DFT results

Crystal	Space group	Method	Remark	Result	expt.
Fe<sub>3</sub>Pt<sub>4</sub>Al (100) surface	P4/mmm, #123	r2SCAN	-	surface energy 2.10 J m⁻²	-
sulvanite copper niobium sulfide	-	the RPA on formation and cohesion (on r²SCAN's orbitals)	-	cohesive energy E<sub>coh</sub> from ACFDT-RPA 4.13 eV per atom; RPA-calculated E<sub>form</sub> -0.67 eV per atom	-
CuMnTeO<sub>6</sub> (210) surface	P4<sub>2</sub>nm, #102	r2SCAN	-	surface energy 1.07 J m⁻²	-
CdCrO(PO<sub>4</sub>)	C2/c, #15	derived from the RPA on the spins' coupling (on r²SCAN+U's orbitals)	-	RPA energy of the ferromagnetic state relative to the most stable antiparallel order 30 meV per magnetic atom	-
Ga<sub>4</sub>Sn<sub>3</sub>O<sub>12</sub>	P-1, #2	r²SCAN+rVV10	-	net magnetic moment μ 0.00 μB/atom	-
Ba<sub>2</sub>ZnN<sub>2</sub>	I4/mmm, #139	r2SCAN	-	formation energy per atom -0.61 eV per atom	-
Fe<sub>6</sub>CoGe	R-3m, #166	r2SCAN	-	largest atomic magnetic moment 2.86 μB; magnetic polarization J 2.12 T; magnitude of the spin polarization at the Fermi level 21 %; ferromagnetic stabilization energy relative to the lowest competing magnetic order 161 meV per magnetic atom	-
KSb<sub>2</sub>Se<sub>4</sub>	P-1, #2	r2SCAN	-	mean atomic volume 31.0 Å³/atom	-
BaBe<sub>2</sub>P<sub>2</sub>	I4/mmm, #139	LAK	-	net magnetic moment μ 0.00 μB/atom	-
KGe<sub>2</sub>N<sub>3</sub>	Cmc2<sub>1</sub>, #36	derived from AFQMC on cohesion (with the RPA's size correction)	-	correlation energy contribution to cohesion 2.20 eV per atom	-
AcBi<sub>3</sub>S<sub>6</sub> (100) surface	P2<sub>1</sub>/m, #11	r²SCAN+rVV10	-	surface energy 0.46 J m⁻²	-
HoAl	Cmcm, #63	r2SCAN	4f moments left out; the magnetic order is undecided	largest atomic magnetic moment 0.13 μB; magnetic polarization J 0.00 T; magnitude of the spin polarization at the Fermi level 0.00 %; ferromagnetic stabilization energy relative to the lowest competing magnetic order -2.9 meV per magnetic atom	HoAl (Pbcm): saturation moment per atom 3.55 μB; HoAl (orthorhombic, Pbcm): ordered moment 8.8 μB (for Ho, neutron diffraction)